CdSe (cadmium selenide) (space group P6₃mc, no. 186), wurtzite-type, sheared along [11̄00] on (0001) with the remaining stresses relaxed to zero by r²SCAN (remark: on a k-mesh that may miss the band edges) => theoretical band gap at 17.5% shear strain 0.81 eV, theoretical band gap at 21% shear strain 0.77 eV, theoretical band gap at 24.5% shear strain 0.74 eV, theoretical band gap at 28% shear strain 0.72 eV, theoretical band gap at 31.5% shear strain 0.70 eV, theoretical band gap at 35% shear strain 0.67 eV
LiF (lithium fluoride) (space group Fm3̄m, no. 225), decohesion between adjacent (111) planes, interlayer spacing 1.15 Å at the cut, Li termination on one face and F on the other by r²SCAN (remark: on a k-mesh that may miss the band edges) => theoretical E_g (rigid opening δ = 1.1 Å) 3.38 eV, theoretical E_g (rigid opening δ = 1.4 Å) 1.64 eV, theoretical E_g (rigid opening δ = 1.9 Å) 0.00 eV, theoretical E_g (rigid opening δ = 2.6 Å) 0.00 eV, theoretical E_g (rigid opening δ = 3.6 Å) 0.00 eV
Si (silicon) (space group Fd3̄m, no. 227), ordered substitutional alloy with Te occupying 1/16 of the Si sites, Si₁₅Te (R3m), uncharged cell, pure shear stress on (111) along [112̄], other stresses zero by HSE06 on r2SCAN geometries (remark: the structure may change to another form before the highest stress; the cell distorts with no load, and only one orientation of that was followed; a metastable form, as the cell has a lower one with no load; on a coarse k-mesh that may miss the band edges) => energy gap E_g at the strain where the r2SCAN stress is largest (top of the filled states to bottom of the empty states, vanishing if the solute adds free electrons or holes) 0.00 eV
ZnTe (zinc telluride) (space group F4̄3m, no. 216), tensile axis ∥ [110], all other σ_ij = 0 by r²SCAN (remark: on a coarse k-mesh that may miss the band edges) => bandgap at the r2SCAN peak stress 0.81 eV
Ni₂Al₃ (space group P3̄m1, no. 164), unsupported Ø 0.59 nm nanowire with [0001] axial orientation, made, 10-atom Al₆Ni₄ repeat unit by RPBE on rescaled r2SCAN geometries => theoretical band gap energy E_g 0.13 eV
BaZrO3 (space group Pm-3m), cleavage on the (110) plane, cubic perovskite structure, a cut that shares one atomic plane's atoms between the two sides, with O outermost on both sides by r²SCAN (remark: this cut was chosen for its relaxed work, and a flat one may break fewer bonds; on a k-mesh that may miss the band edges) => theoretical E_g in the large-separation limit of rigid cleavage 1.94 eV
SrF₂ (strontium fluoride) (space group Fm3̄m, no. 225), fluorite structure, uniaxial tension along [111], all other stress components relaxed by HSE06 on r2SCAN geometries (remark: on a coarse k-mesh that may miss the band edges) => bandgap at the r2SCAN peak stress 8.69 eV
HfS₂ (hafnium disulfide) (space group P3̄m1, no. 164), 1T, uniaxial stress, tensile along [101̄0], other stress components fully relaxed by r2SCAN+rVV10 (remark: on a k-mesh that may miss the band edges) => theoretical bandgap under a tensile strain of 12.5% 1.27 eV